Computed values

According to r2SCAN+SOC, In3Ga2P4Sb (Cm) (remark: doubtful: it includes the strain energy of another functional's geometry) has an energy of mixing from In5P4Sb and Ga5P4Sb in the Cm structure of 3.054 meV/atom. According to r2SCAN, ilmenite-type MgTiO3 (-2.4% uniaxial deformation along [1-100]) has a lattice constant a of 4.975 Å, a lattice constant c of 13.95 Å, a density of 3.940 g/cm³, a mean distance to the nearest neighbour of 1.891 Å, a shortest distance from O to its first shell of neighbours of 1.851 Å and a longest distance from O to its first shell of neighbours of 2.163 Å. In the lab, unstrained MgTiO3 (geikielite, R-3) shows a density of 3.895 g/cm³. In the lab, unstrained MgTiO3 (ilmenite, R-3) shows a = 5.052, c = 13.893 Å (298 K). According to SevenNet-l3i5 (machine-learned potential), BaTcN3 (Cmcm) (remark: without LO-TO splitting) has a top optical phonon of 1204 cm-1. At the vdW-DF2 level, CaAg3Si2 (Cmmm, No. 65) shows an energy of formation of 0.06 eV/atom. At the r2SCANh level, SrMg2AsSb (P3m1, No. 156) shows a calculated smallest direct gap of 1.927 eV. At the HSE06 level, NaAg3HfS4 (P-43m, No. 215) (shear strain of +3.38% between the [001] and [110] directions) shows a calculated smallest direct gap of 2.920 eV. At the HSE06 level, Zr3C2Si (P63/mmc) shows an energy of formation of -0.96 eV/atom. At the PBEsol level, Sn3Pb2Si3 (P3m1) (on the lattice of Sn3Ge2Si3) (remark: without LO-TO splitting) shows a top optical phonon of 390 cm-1. At the r2SCAN level, ScS2 (C2/m, No. 12) shows a highest zone-centre vibration of the computed cell of 531.5 cm⁻¹. According to r2SCAN, MoCuNi2 (Pmm2) has a density of states within about 0.2 eV of the Fermi level of 0.959 states/eV per atom, a mean Fermi velocity of 2.862 10⁵ m/s, a Drude plasma energy (mean over directions) of 4.928 eV and a resistivity times mean free path, ρλ (mean over directions) of 7.644 10⁻¹⁶ Ω m². At the PBEsol level, Cs2Li4LaAcAs4 (C2/m, No. 12) shows a density of 4.889 g/cm³, a mean distance to the nearest neighbour of 2.856 Å, a lattice constant a of 20.18 Å, a lattice constant b of 4.492 Å, a lattice constant c of 7.788 Å and a β of the conventional cell of 112.7 °. At the HSE06 level, AlB2P2As (I-4m2, No. 119) (+2% biaxial strain parallel to (001)) shows a calculated smallest direct gap of 1.436 eV.